Relaxed structures from a DFT study of Si on Se's site in free-standing monolayer 1T-ZrSe2

They can include metastable forms and reference structures, such as a clean host or a free molecule. Learned potentials proposed many of the starting structures, and made any amorphous part.

A slab (Se71SiZr36, charge +1, net moment 1 μB), relaxed in HSE06:
108
Lattice="22.7534 0 0 -11.3767 19.705 0 0 0 19" pbc="T T F"
Se 18.672 4.546 7.637
Se 20.885 0.975 7.683
Se 0.116 4.414 7.679
Se 1.879 1.103 7.874
Se 17.029 1.102 7.917
Se 3.984 4.479 7.861
Se -1.921 7.69 7.916
Se 1.995 7.715 7.941
Se 11.385 17.302 7.867
Se 7.59 17.403 7.944
Se 5.735 1.117 8.005
Se 13.247 1.124 8.05
Se 15.058 4.441 8.009
Se 16.956 7.729 8.009
Se -3.831 10.955 8.05
Se 0.007 10.963 8.009
Se -7.582 17.463 8.007
Se -3.788 17.513 8.041
Se 3.783 17.501 8.01
Se 9.49 1.122 8.084
Se 7.62 4.416 8.11
Se 11.355 4.415 8.122
Se 5.748 7.688 8.105
Se 13.221 7.693 8.145
Se 3.834 10.95 8.08
Se 7.609 10.934 8.143
Se 15.126 10.949 8.123
Se -5.708 14.209 8.086
Se -1.906 14.232 8.056
Se 1.903 14.227 8.057
Se 5.708 14.195 8.081
Se 9.49 14.169 8.108
Se 13.258 14.184 8.112
Se -0.005 17.524 8.056
Se 9.483 7.681 8.18
Se 11.363 10.938 8.181
Zr 20.708 3.37 8.747
Zr 2.12 3.422 9.161
Zr 11.37 19.444 9.168
Zr 0.057 6.606 9.328
Zr 7.581 19.637 9.33
Zr 17.008 3.347 9.406
Zr 18.879 6.587 9.407
Zr 3.793 0 9.47
Zr 15.161 0.009 9.546
Zr -1.908 9.856 9.545
Zr 5.776 3.269 9.627
Zr 3.846 6.653 9.612
Zr 1.887 9.889 9.577
Zr -3.79 13.14 9.627
Zr -0.009 13.144 9.606
Zr 3.78 13.144 9.63
Zr 9.434 16.333 9.617
Zr -9.424 16.352 9.63
Zr -5.672 16.423 9.604
Zr -1.891 16.418 9.625
Zr 1.885 16.426 9.606
Zr 5.653 16.411 9.58
Zr -3.786 19.689 9.604
Zr -0.001 19.701 9.626
Zr 9.512 3.285 9.684
Zr 13.263 3.286 9.66
Zr 7.604 6.576 9.736
Zr 11.365 6.577 9.746
Zr 15.121 6.597 9.652
Zr 5.705 9.877 9.7
Zr 13.26 9.859 9.746
Zr 17.058 9.86 9.66
Zr -7.569 13.11 9.686
Zr 7.572 13.111 9.701
Zr 11.379 13.116 9.739
Zr 9.486 9.849 9.771
Se 19.157 2.273 10.799
Se -1.869 5.261 10.799
Se 1.817 5.347 10.931
Se 9.55 18.744 10.936
Se 3.64 2.24 10.974
Se -0.012 8.638 11.042
Se -9.598 18.717 10.978
Se 5.785 18.681 11.044
Se 15.263 2.212 11.101
Se 17.13 5.436 11.062
Se -3.764 8.665 11.101
Se -5.757 18.65 11.121
Se 7.549 2.167 11.217
Se 11.389 2.171 11.226
Se 5.633 5.454 11.196
Se 13.306 5.459 11.248
Se 3.74 8.737 11.204
Se 15.198 8.737 11.249
Se -5.665 12.041 11.227
Se -1.889 11.996 11.155
Se 1.879 12.021 11.175
Se 5.656 12.06 11.248
Se -3.798 15.333 11.183
Se 0.006 15.323 11.185
Se -7.582 15.368 11.219
Se 3.801 15.351 11.176
Se 7.575 15.381 11.207
Se 11.367 15.383 11.2
Se -1.905 18.613 11.183
Se 1.939 18.628 11.156
Se 9.471 5.451 11.287
Se 7.553 8.759 11.297
Se 11.379 8.756 11.33
Se 9.464 12.068 11.298
Se 13.288 12.061 11.289
Si -1.32 2.948 11.363

A slab (Se71SiZr36, charge +1, net moment 1 μB), relaxed in HSE06:
108
Lattice="22.7534 0 0 -11.3767 19.705 0 0 0 19" pbc="T T F"
Se 20.855 0.865 7.647
Se 18.596 4.616 7.641
Se 16.951 1.079 7.817
Se 7.586 17.36 7.917
Se 3.745 17.46 7.948
Se 13.179 1.127 8.003
Se 15.014 4.469 7.99
Se 11.421 17.359 7.978
Se 9.441 1.126 8.12
Se 0.069 4.284 8.132
Se 11.327 4.437 8.12
Se 3.949 4.48 8.076
Se -1.832 7.637 8.057
Se 1.961 7.664 8.078
Se 5.791 7.714 8.149
Se 16.999 7.741 8.092
Se -3.82 10.944 8.139
Se 0.005 10.934 8.068
Se 3.83 10.931 8.094
Se -1.93 14.221 8.106
Se 1.879 14.197 8.05
Se 5.705 14.164 8.053
Se 9.518 14.186 8.132
Se -3.825 17.523 8.124
Se -0.054 17.508 8.053
Se 5.685 1.129 8.162
Se 1.89 1.226 8.206
Se 7.619 4.427 8.165
Se 9.512 7.698 8.201
Se 13.253 7.711 8.182
Se 7.636 10.95 8.154
Se 11.397 10.956 8.219
Se 15.159 10.959 8.207
Se -5.711 14.226 8.182
Se 13.282 14.221 8.202
Se -7.592 17.517 8.165
Zr 20.38 3.131 8.746
Zr 11.343 19.474 9.323
Zr 7.46 19.602 9.295
Zr 16.878 3.279 9.4
Zr 3.714 19.673 9.445
Zr 18.91 6.552 9.473
Zr 5.632 16.381 9.525
Zr 13.212 3.291 9.622
Zr 0.078 6.621 9.628
Zr -1.891 9.844 9.626
Zr 1.922 9.883 9.636
Zr -0.012 13.127 9.636
Zr 3.78 13.136 9.627
Zr 9.417 16.343 9.642
Zr 1.857 16.401 9.575
Zr -0.033 19.689 9.616
Zr 5.842 3.316 9.748
Zr 9.515 3.294 9.723
Zr 2.272 3.424 9.697
Zr 15.126 6.592 9.696
Zr 3.883 6.655 9.686
Zr 5.714 9.875 9.722
Zr -3.786 13.133 9.705
Zr 7.574 13.105 9.699
Zr -5.673 16.422 9.72
Zr -1.907 16.412 9.666
Zr -7.576 19.7 9.695
Zr -3.793 19.699 9.693
Zr 7.629 6.612 9.778
Zr 11.373 6.594 9.771
Zr -5.671 9.847 9.758
Zr 9.506 9.87 9.786
Zr 13.277 9.866 9.796
Zr -7.566 13.111 9.777
Zr 11.384 13.133 9.781
Zr -9.435 16.367 9.765
Si -0.361 3.363 10.35
Se 19.008 2.192 10.723
Se -1.816 5.161 10.99
Se 5.697 18.656 10.995
Se 9.446 18.744 10.966
Se 15.203 2.153 11.07
Se 17.129 5.376 11.07
Se 3.787 15.356 11.147
Se 1.928 18.613 11.114
Se -9.638 18.697 11.143
Se 11.405 2.156 11.228
Se 1.988 5.582 11.244
Se -3.748 8.632 11.179
Se 0.009 8.735 11.198
Se -1.872 12.005 11.221
Se 1.895 12.047 11.202
Se 0.017 15.324 11.199
Se 7.534 15.395 11.195
Se -1.88 18.607 11.227
Se 3.842 2.197 11.314
Se 7.619 2.179 11.314
Se 13.307 5.43 11.258
Se 5.724 5.506 11.296
Se 9.508 5.465 11.32
Se 15.196 8.717 11.31
Se 3.791 8.813 11.264
Se 7.581 8.793 11.327
Se -5.658 12.039 11.313
Se 5.666 12.095 11.251
Se 9.456 12.081 11.32
Se -3.776 15.328 11.265
Se -7.581 15.36 11.328
Se 11.322 15.379 11.266
Se -5.706 18.632 11.274
Se 11.385 8.763 11.359
Se 13.278 12.058 11.351

A slab (Se71SiZr36, charge +1, net moment 3 μB), relaxed in HSE06:
108
Lattice="22.7534 0 0 -11.3767 19.705 0 0 0 19" pbc="T T F"
Se 20.806 1.064 7.744
Se 1.873 1.136 7.83
Se 0.025 4.338 7.828
Se 3.987 4.491 7.812
Se 18.806 4.457 7.776
Se 11.367 17.342 7.778
Se 5.727 1.128 7.942
Se 16.996 1.114 7.858
Se -1.928 7.671 7.928
Se 1.945 7.681 7.94
Se 7.566 17.445 7.859
Se -7.594 17.484 7.932
Se 3.766 17.5 7.931
Se 9.487 1.126 8.004
Se 13.24 1.126 7.986
Se 7.631 4.417 8.033
Se 15.094 4.429 7.986
Se 5.744 7.684 8.033
Se 17.023 7.673 8.025
Se -3.823 10.939 8.009
Se -0.006 10.943 7.964
Se 3.824 10.937 8.005
Se 9.487 14.141 7.987
Se -5.711 14.209 8.01
Se -1.913 14.222 7.989
Se 1.89 14.214 7.976
Se 5.7 14.188 7.987
Se 13.261 14.191 8.026
Se -3.799 17.513 7.966
Se -0.018 17.518 7.977
Se 11.376 4.414 8.058
Se 9.506 7.677 8.105
Se 13.261 7.671 8.097
Se 7.614 10.929 8.059
Se 11.378 10.933 8.097
Se 15.138 10.93 8.061
Zr 20.696 3.375 9.098
Zr 11.374 19.52 9.1
Zr 2.179 3.447 9.164
Zr 7.484 19.646 9.284
Zr 3.804 -0.001 9.416
Zr 16.961 3.314 9.414
Zr 0.005 6.581 9.413
Zr 9.454 16.316 9.416
Zr 18.931 6.614 9.535
Zr -1.889 9.856 9.523
Zr 1.893 9.871 9.522
Zr -0.006 13.139 9.545
Zr 3.78 13.135 9.548
Zr -5.682 16.425 9.524
Zr -1.897 16.414 9.546
Zr 1.882 16.412 9.52
Zr 5.653 16.393 9.496
Zr 13.297 16.371 9.538
Zr -3.778 19.693 9.523
Zr -0.008 19.695 9.547
Zr 3.75 19.688 9.494
Zr 5.813 3.28 9.567
Zr 9.536 3.29 9.615
Zr 13.268 3.273 9.615
Zr 3.851 6.679 9.567
Zr -5.696 9.866 9.601
Zr 5.722 9.898 9.616
Zr -7.577 13.123 9.602
Zr -3.791 13.137 9.565
Zr 7.574 13.14 9.616
Zr 7.61 6.583 9.652
Zr 11.377 6.573 9.684
Zr 15.143 6.593 9.651
Zr 13.263 9.848 9.681
Zr 9.485 9.851 9.683
Zr 11.384 13.103 9.652
Se 3.682 2.235 10.939
Se -1.856 5.293 10.91
Se 1.879 5.355 10.937
Se -9.618 18.736 10.913
Se 19.066 2.121 11.009
Se 5.729 18.635 10.995
Se 9.473 18.737 11.009
Se 7.564 2.158 11.149
Se 15.231 2.165 11.09
Se 17.112 5.39 11.083
Se 5.667 5.461 11.131
Se -3.763 8.712 11.127
Se -0.005 8.68 11.052
Se 3.755 8.756 11.149
Se -1.894 12.017 11.108
Se 1.882 12.028 11.106
Se -3.813 15.34 11.108
Se -0.004 15.324 11.108
Se 3.792 15.342 11.093
Se -7.608 15.374 11.129
Se 7.593 15.392 11.092
Se 11.328 15.408 11.086
Se -5.758 18.644 11.053
Se -1.915 18.605 11.107
Se 1.91 18.603 11.092
Si 21.347 1.38 11.189
Se 11.382 2.15 11.165
Se 13.299 5.445 11.206
Se 9.478 5.451 11.216
Se 7.564 8.767 11.216
Se 15.199 8.751 11.209
Se -5.676 12.048 11.159
Se 5.656 12.065 11.167
Se 9.469 12.078 11.207
Se 13.282 12.07 11.21
Se 11.379 8.759 11.256

A slab (Se71SiZr36, net moment 2 μB), relaxed in HSE06:
108
Lattice="22.7534 0 0 -11.3767 19.705 0 0 0 19" pbc="T T F"
Se 20.841 0.874 7.682
Se 18.604 4.605 7.657
Se 16.937 1.073 7.835
Se 7.581 17.368 7.933
Se 13.18 1.121 8.007
Se 15.016 4.467 7.971
Se 11.415 17.378 8
Se 3.741 17.464 7.97
Se 9.442 1.118 8.113
Se 0.062 4.274 8.133
Se 7.626 4.429 8.13
Se 11.333 4.44 8.1
Se 3.957 4.481 8.057
Se -1.839 7.634 8.057
Se 1.958 7.661 8.065
Se 5.791 7.718 8.125
Se 17.003 7.739 8.086
Se -3.819 10.943 8.134
Se 0.001 10.934 8.07
Se 3.827 10.935 8.081
Se 7.636 10.959 8.141
Se -1.929 14.223 8.113
Se 1.874 14.201 8.057
Se 5.702 14.17 8.057
Se 9.518 14.197 8.137
Se -3.822 17.522 8.134
Se -0.054 17.509 8.059
Se 5.688 1.124 8.159
Se 1.889 1.221 8.213
Se 9.515 7.705 8.171
Se 13.256 7.715 8.161
Se 11.4 10.965 8.202
Se 15.163 10.963 8.2
Se -5.711 14.229 8.184
Se 13.281 14.232 8.206
Se -7.594 17.522 8.171
Zr 20.356 3.125 8.815
Zr 7.448 19.607 9.325
Zr 16.854 3.283 9.414
Zr 11.336 19.493 9.353
Zr 18.905 6.541 9.475
Zr 5.623 16.386 9.54
Zr 3.709 19.686 9.476
Zr 11.348 -0.001 9.63
Zr 13.203 3.29 9.62
Zr 0.082 6.608 9.617
Zr -1.893 9.835 9.626
Zr 1.923 9.874 9.626
Zr -0.012 13.127 9.638
Zr 3.778 13.136 9.625
Zr 1.853 16.411 9.59
Zr 3.813 0.008 9.707
Zr 7.595 0.008 9.701
Zr 5.862 3.322 9.731
Zr 9.523 3.295 9.707
Zr 2.292 3.422 9.691
Zr 3.897 6.646 9.665
Zr 7.642 6.603 9.747
Zr 11.377 6.583 9.742
Zr 15.119 6.58 9.683
Zr 5.718 9.869 9.701
Zr -3.786 13.132 9.706
Zr 7.574 13.106 9.696
Zr -5.669 16.43 9.726
Zr -1.905 16.421 9.677
Zr 9.414 16.351 9.659
Zr -5.674 9.838 9.751
Zr 9.508 9.863 9.765
Zr 13.278 9.858 9.78
Zr -7.565 13.112 9.773
Zr 11.385 13.132 9.779
Zr -9.434 16.378 9.775
Si -0.334 3.352 10.352
Se 18.982 2.184 10.773
Se -1.808 5.148 10.997
Se 5.688 18.648 11.024
Se 9.441 18.739 10.992
Se 15.19 2.148 11.089
Se 17.118 5.38 11.077
Se 1.917 18.608 11.136
Se 11.402 2.158 11.245
Se 2 5.584 11.234
Se -3.749 8.629 11.178
Se 0.013 8.727 11.195
Se 3.798 8.808 11.246
Se -1.874 12 11.222
Se 1.896 12.039 11.199
Se 5.667 12.087 11.242
Se 0.014 15.315 11.207
Se 3.784 15.347 11.162
Se 7.532 15.386 11.202
Se -1.883 18.607 11.239
Se -9.635 18.703 11.159
Se 3.856 2.204 11.321
Se 7.625 2.178 11.31
Se 13.297 5.435 11.253
Se 5.734 5.51 11.279
Se 9.511 5.466 11.302
Se 15.192 8.715 11.306
Se 7.585 8.789 11.309
Se 11.385 8.759 11.337
Se -5.661 12.036 11.309
Se 9.455 12.075 11.311
Se 13.279 12.054 11.343
Se -3.777 15.325 11.275
Se -7.581 15.356 11.33
Se 11.323 15.376 11.276
Se -5.702 18.631 11.282

A slab (Se71SiZr36), relaxed in HSE06:
108
Lattice="22.7534 0 0 -11.3767 19.705 0 0 0 19" pbc="T T F"
Se 20.701 1.112 7.705
Se 11.313 17.408 7.736
Se 2.038 1.249 7.823
Se 18.854 4.45 7.794
Se -7.526 17.53 7.826
Se -1.862 7.702 7.943
Se 17.009 7.687 7.899
Se 15.131 10.91 7.918
Se -3.772 10.964 7.934
Se 9.419 14.038 7.891
Se 13.246 14.132 7.861
Se -5.652 14.225 7.886
Se 5.741 1.147 8.022
Se 17.038 1.104 8.001
Se 0.072 4.433 7.959
Se 15.063 4.404 7.957
Se 13.179 7.658 7.994
Se 11.301 10.891 8.014
Se -1.836 14.249 8.007
Se -3.725 17.55 7.981
Se 9.508 1.118 8.087
Se 13.292 1.086 8.089
Se 11.326 4.369 8.093
Se 9.409 7.635 8.127
Se 1.932 7.664 8.115
Se 7.538 10.906 8.135
Se 0.057 10.966 8.051
Se 5.69 14.224 8.122
Se 1.94 14.254 8.1
Se 0.057 17.538 8.08
Se 3.833 17.535 8.109
Se 7.619 17.586 8.081
Se 3.729 4.353 8.185
Se 7.544 4.376 8.156
Se 5.642 7.633 8.184
Se 3.806 10.939 8.152
Zr 0.069 0.059 8.996
Zr -1.933 3.354 9.241
Zr 9.506 16.137 9.247
Zr -9.469 16.448 9.305
Zr 17.048 3.333 9.441
Zr -3.811 6.608 9.425
Zr -7.574 13.159 9.415
Zr -5.672 16.415 9.438
Zr 19.005 0.156 9.54
Zr 15.162 6.57 9.499
Zr 13.28 9.809 9.533
Zr -5.699 9.877 9.464
Zr -1.902 9.856 9.525
Zr 11.444 13.046 9.534
Zr -3.778 13.14 9.502
Zr -7.573 19.687 9.475
Zr 7.574 0.009 9.602
Zr 13.248 3.302 9.625
Zr -0.029 6.56 9.592
Zr 11.345 6.554 9.642
Zr 0.003 13.143 9.623
Zr -1.881 16.433 9.582
Zr 5.736 16.457 9.65
Zr 11.375 0.012 9.66
Zr 15.177 0.037 9.673
Zr 1.675 3.128 9.726
Zr 5.584 3.262 9.701
Zr 9.433 3.274 9.691
Zr 3.715 6.482 9.749
Zr 7.545 6.529 9.73
Zr 1.88 9.838 9.679
Zr 5.64 9.78 9.736
Zr 9.457 9.821 9.685
Zr 7.522 13.05 9.693
Zr 3.781 13.145 9.685
Zr 1.924 16.437 9.67
Se -9.547 18.57 10.827
Se -7.621 15.339 10.947
Se 11.365 15.39 10.929
Si -0.24 1.89 10.977
Se 18.968 2.384 10.999
Se -1.989 5.432 10.987
Se 17.061 5.529 11.027
Se -3.826 8.756 11.036
Se -5.71 12.055 11.023
Se 15.225 2.261 11.138
Se 15.181 8.784 11.07
Se -1.937 12.046 11.112
Se 13.313 12.072 11.07
Se -3.832 15.326 11.066
Se 7.747 15.378 11.091
Se -5.729 18.555 11.061
Se 3.719 2.041 11.169
Se 7.564 2.138 11.224
Se 11.393 2.196 11.217
Se 1.75 5.414 11.221
Se 13.304 5.503 11.151
Se -0.077 8.757 11.16
Se 11.417 8.765 11.18
Se 1.873 12.057 11.224
Se 9.533 12.055 11.17
Se -0.007 15.338 11.181
Se 3.843 15.362 11.227
Se -1.904 18.593 11.174
Se 1.931 18.637 11.225
Se 5.829 18.686 11.158
Se 9.901 19.602 11.193
Se 5.641 5.425 11.295
Se 9.485 5.466 11.254
Se 3.744 8.748 11.287
Se 7.581 8.746 11.278
Se 5.687 12.057 11.273

A slab (Se71SiZr36, net moment 2 μB), relaxed in HSE06:
108
Lattice="22.7534 0 0 -11.3767 19.705 0 0 0 19" pbc="T T F"
Se 1.905 1.044 7.831
Se -0.039 4.404 7.841
Se 3.91 4.444 7.835
Se 5.716 1.091 7.918
Se 20.818 1.073 7.901
Se 1.907 7.685 7.932
Se 9.496 1.1 7.98
Se 13.269 1.101 8.002
Se 17.043 1.09 7.984
Se 7.632 4.399 7.963
Se 11.391 4.394 8.012
Se 15.155 4.392 8.018
Se 18.899 4.399 7.953
Se -1.929 7.67 7.974
Se 5.722 7.693 7.972
Se 9.506 7.683 8.015
Se 13.283 7.676 8.042
Se 17.061 7.663 8.032
Se -3.809 10.943 8.018
Se 15.167 10.947 8.046
Se -0.007 10.95 7.989
Se 3.805 10.955 7.996
Se 7.601 10.954 8.025
Se 11.389 10.956 8.048
Se -5.699 14.215 8.016
Se -1.903 14.222 8.004
Se 1.896 14.225 8.005
Se 5.693 14.224 8.014
Se 9.484 14.22 8.029
Se 13.268 14.233 8.036
Se -7.594 17.482 7.969
Se -3.79 17.502 7.979
Se -0.001 17.513 7.998
Se 3.787 17.509 8.002
Se 7.572 17.499 7.991
Se 11.366 17.467 7.963
Zr 1.948 3.309 9.235
Zr -0.011 0.015 9.416
Zr 20.834 3.272 9.406
Zr 3.804 0.011 9.461
Zr 7.591 0.004 9.518
Zr 5.689 3.285 9.476
Zr 0.014 6.569 9.468
Zr 3.802 6.57 9.489
Zr 7.593 6.57 9.541
Zr 1.901 9.852 9.534
Zr -5.69 16.427 9.545
Zr 7.566 19.697 9.544
Zr 11.376 0.003 9.56
Zr 15.16 -0.002 9.559
Zr 9.481 3.29 9.551
Zr 13.277 3.284 9.577
Zr 17.071 3.268 9.559
Zr -3.788 6.561 9.576
Zr 11.382 6.569 9.587
Zr 15.17 6.561 9.599
Zr -1.893 9.847 9.552
Zr 17.063 9.849 9.602
Zr 5.697 9.854 9.567
Zr 9.483 9.857 9.596
Zr 13.272 9.855 9.617
Zr -7.589 13.142 9.602
Zr -3.794 13.136 9.577
Zr -0.001 13.135 9.563
Zr 3.794 13.133 9.573
Zr 7.591 13.147 9.59
Zr 11.371 13.147 9.607
Zr -9.486 16.436 9.577
Zr -1.898 16.419 9.554
Zr 1.892 16.418 9.561
Zr 5.683 16.415 9.567
Zr 9.475 16.449 9.57
Se 3.745 2.217 10.971
Si 0.086 2.253 10.96
Se -1.834 5.398 11.05
Se 1.89 5.398 10.975
Se 7.56 2.193 11.075
Se 11.366 2.186 11.123
Se 15.17 2.18 11.127
Se 18.987 2.189 11.068
Se 5.672 5.459 11.062
Se 9.469 5.47 11.125
Se 17.085 5.457 11.137
Se -3.768 8.738 11.137
Se 0.012 8.717 11.078
Se 3.783 8.725 11.09
Se 7.578 8.746 11.132
Se -1.892 12.029 11.125
Se 1.891 12.022 11.118
Se 5.681 12.034 11.137
Se -3.798 15.337 11.12
Se -0.008 15.323 11.122
Se 3.785 15.325 11.13
Se 7.578 15.337 11.137
Se -7.585 15.359 11.135
Se 11.376 15.36 11.143
Se -5.71 18.641 11.069
Se -1.914 18.616 11.106
Se 1.889 18.607 11.123
Se 5.689 18.615 11.118
Se 9.495 18.647 11.073
Se -9.507 18.709 11.051
Se 13.273 5.466 11.153
Se 11.374 8.754 11.163
Se 15.178 8.753 11.167
Se -5.681 12.046 11.154
Se 9.477 12.049 11.162
Se 13.275 12.054 11.169

A slab (Se71SiZr36), relaxed in HSE06:
108
Lattice="22.7534 0 0 -11.3767 19.705 0 0 0 19" pbc="T T F"
Se 1.909 1.029 7.823
Se -0.047 4.414 7.823
Se 3.907 4.438 7.818
Se 5.718 1.087 7.921
Se 20.822 1.072 7.909
Se 1.907 7.686 7.919
Se 9.496 1.1 7.988
Se 13.269 1.103 8.009
Se 17.045 1.092 7.99
Se 7.63 4.397 7.964
Se 11.39 4.395 8.02
Se 15.156 4.394 8.027
Se 18.901 4.401 7.96
Se -1.937 7.674 7.971
Se 5.723 7.688 7.963
Se 9.509 7.682 8.019
Se 17.061 7.665 8.042
Se -3.813 10.945 8.028
Se -0.013 10.953 7.985
Se 3.805 10.956 7.984
Se 7.604 10.952 8.019
Se -5.7 14.215 8.031
Se -1.908 14.224 8.011
Se 1.893 14.228 8.001
Se 5.696 14.227 8.008
Se 9.49 14.223 8.032
Se 13.272 14.234 8.049
Se -7.592 17.475 7.979
Se -3.792 17.5 7.99
Se -0.004 17.515 8.004
Se 3.787 17.511 8.003
Se 7.577 17.502 7.994
Se 11.371 17.473 7.978
Se 13.284 7.677 8.053
Se 15.167 10.948 8.061
Se 11.392 10.956 8.056
Zr 1.94 3.305 9.209
Zr -0.005 0.027 9.429
Zr 20.848 3.273 9.406
Zr 3.803 0.009 9.462
Zr 7.591 0.003 9.526
Zr 5.685 3.283 9.472
Zr 0.011 6.571 9.453
Zr 3.797 6.567 9.474
Zr 7.589 6.568 9.54
Zr 1.901 9.853 9.52
Zr 11.376 0.003 9.568
Zr 15.162 -0.001 9.563
Zr 9.481 3.29 9.557
Zr 13.279 3.285 9.585
Zr 17.077 3.268 9.568
Zr -3.787 6.559 9.583
Zr 11.38 6.569 9.596
Zr 15.17 6.561 9.61
Zr -1.893 9.849 9.554
Zr 17.064 9.849 9.615
Zr 5.696 9.854 9.555
Zr 9.482 9.856 9.598
Zr 13.272 9.855 9.63
Zr -7.589 13.142 9.618
Zr -3.794 13.136 9.59
Zr -0.001 13.136 9.562
Zr 3.795 13.133 9.563
Zr 7.592 13.149 9.584
Zr 11.371 13.147 9.615
Zr -9.486 16.439 9.592
Zr -5.689 16.426 9.561
Zr -1.897 16.419 9.563
Zr 1.894 16.419 9.561
Zr 5.685 16.416 9.564
Zr 9.477 16.452 9.578
Zr 7.569 19.699 9.552
Se 3.727 2.224 10.962
Si 0.077 2.255 10.958
Se -1.823 5.404 11.049
Se 1.885 5.387 10.958
Se 7.55 2.197 11.078
Se 11.364 2.187 11.13
Se 15.17 2.179 11.133
Se 18.991 2.192 11.072
Se 5.663 5.459 11.055
Se 9.464 5.47 11.13
Se 17.089 5.457 11.145
Se -3.763 8.738 11.145
Se 0.018 8.715 11.07
Se 3.78 8.72 11.075
Se 7.572 8.747 11.129
Se -1.886 12.028 11.13
Se 1.895 12.02 11.109
Se 5.679 12.031 11.127
Se -3.796 15.337 11.133
Se -0.004 15.321 11.125
Se 3.787 15.321 11.125
Se 7.576 15.334 11.136
Se -5.712 18.645 11.077
Se -1.913 18.617 11.114
Se 1.891 18.605 11.127
Se 5.689 18.612 11.121
Se 9.496 18.647 11.081
Se -9.499 18.711 11.062
Se 13.272 5.466 11.162
Se 11.368 8.754 11.171
Se 15.178 8.752 11.179
Se -5.679 12.046 11.168
Se 9.472 12.049 11.164
Se 13.272 12.054 11.182
Se -7.584 15.359 11.151
Se 11.375 15.36 11.154

A slab (Se71SiZr36, charge -1, net moment 1 μB), relaxed in r2SCAN+rVV10:
108
Lattice="22.7573 0 0 -11.3786 19.7084 0 0 0 19" pbc="T T F"
Se 0 4.432 7.85
Se 5.689 1.067 7.942
Se 9.487 1.081 7.949
Se 17.069 1.066 7.948
Se 3.813 4.396 7.881
Se 7.601 4.388 7.927
Se 11.38 4.383 7.94
Se 15.16 4.387 7.93
Se 18.945 4.395 7.883
Se -1.907 7.686 7.943
Se 1.909 7.686 7.942
Se 1.904 1.041 7.951
Se 20.853 1.039 7.952
Se 13.276 1.08 7.952
Se 5.687 7.677 7.953
Se 9.485 7.682 7.953
Se 13.276 7.681 7.954
Se 17.072 7.675 7.955
Se -3.791 10.957 7.987
Se 0.001 10.952 7.987
Se 3.793 10.959 7.989
Se 7.583 10.96 7.989
Se 11.38 10.971 7.987
Se 15.177 10.959 7.988
Se -5.689 14.233 8
Se -1.896 14.224 7.996
Se 1.899 14.225 7.998
Se 5.691 14.234 8.005
Se 13.277 14.25 8.012
Se 9.481 14.25 8.014
Se -7.588 17.507 7.998
Se -3.794 17.5 7.982
Se 0.002 17.506 7.981
Se 3.797 17.501 7.988
Se 7.588 17.506 8.003
Se 11.378 17.533 8.03
Zr -1.859 3.259 9.435
Zr 1.862 3.259 9.434
Zr 7.583 0.009 9.522
Zr 11.379 0.004 9.531
Zr 15.176 0.009 9.531
Zr 5.647 3.274 9.46
Zr 9.471 3.285 9.498
Zr 13.288 3.285 9.498
Zr 17.113 3.273 9.466
Zr 0.001 6.539 9.458
Zr 3.782 6.54 9.494
Zr 18.977 6.54 9.495
Zr 7.578 6.557 9.498
Zr 11.38 6.567 9.503
Zr 15.182 6.557 9.501
Zr -1.891 9.839 9.55
Zr 1.894 9.84 9.549
Zr -5.689 9.851 9.542
Zr 5.691 9.851 9.542
Zr 9.479 9.856 9.538
Zr 13.28 9.856 9.538
Zr -1.9 16.424 9.55
Zr 3.785 0.003 9.558
Zr 18.974 0.003 9.561
Zr 0 0.112 9.621
Zr -3.796 13.131 9.567
Zr 0.001 13.137 9.561
Zr 3.798 13.132 9.572
Zr -7.597 13.162 9.565
Zr 7.599 13.162 9.568
Zr 11.38 13.153 9.563
Zr -5.696 16.427 9.565
Zr 1.901 16.424 9.551
Zr 5.698 16.427 9.572
Zr -9.504 16.477 9.588
Zr 9.506 16.476 9.591
Si 0.004 2.229 11.072
Se 3.807 2.22 11.056
Se 7.581 2.204 11.056
Se 11.379 2.202 11.069
Se 15.177 2.206 11.061
Se 18.955 2.22 11.06
Se -1.867 5.433 11.051
Se 1.87 5.435 11.05
Se 5.683 5.461 11.054
Se 9.48 5.472 11.067
Se 13.279 5.472 11.068
Se 17.077 5.462 11.057
Se -3.789 8.723 11.089
Se 0.001 8.727 11.083
Se 3.791 8.723 11.089
Se 7.589 8.742 11.091
Se 11.38 8.745 11.09
Se 15.171 8.743 11.092
Se -5.687 12.028 11.12
Se -1.895 12.031 11.121
Se 1.896 12.03 11.122
Se 5.689 12.026 11.123
Se 9.486 12.035 11.122
Se 13.274 12.036 11.121
Se -7.574 15.324 11.136
Se -3.786 15.329 11.123
Se 0 15.328 11.118
Se 3.786 15.329 11.127
Se 7.577 15.323 11.14
Se 11.381 15.336 11.149
Se -9.444 18.633 11.147
Se -5.671 18.625 11.109
Se -1.894 18.623 11.097
Se 1.894 18.623 11.1
Se 5.673 18.625 11.116
Se 9.447 18.633 11.15
